First-principles data

| Formula | Case | Functional | Remark | Transition level above valence band of InP (+2/+1) [eV] |
|---|---|---|---|---|
| In dangling bond (backed by two P and one O) with Si in place of the In near the interface of Al2O3 on In-terminated InP(001) | InP side, 0.4 Å from interface 1, i.e. the upper (001) face of InP with cation termination meeting Al2O3 | HISS | one site in one model; the defect moves or rebonds away from this site; the same calculation in HSE06 missed its lab check | 0.98 |